Calculated properties

Calculations on tetragonal AlLaPtSi₂ (space group I4mm) with r²SCAN yield an elastic constant (C11) of 177 GPa, an elastic constant (C12) of 69.5 GPa, an elastic constant (C13) of 85.6 GPa, an elastic constant (C33) of 205 GPa, an elastic constant (C44) of 67.7 GPa and an elastic constant (C66) of 40.5 GPa.